compound	case	method	remark	q_Bader(attacked As) [e]	Bader effective charge of the departing As atom [e]	Bader charge on the F atom of the molecule [e]	Bader charge q(H) of the transferred atom [e]
amorphous As2Se3	reaction As-As + HF → As-F + H-As of one molecule with one As-As bond, at one 2.52 Å bond picked as typical, with the attacked As bonded to 2 Se and 1 As, and the leaving As to 2 Se and 1 As at angles of 93° and 106° to the bond, in the product	r²SCAN+rVV10	a learned potential made the glass	0.94	0.69	-0.72	-0.25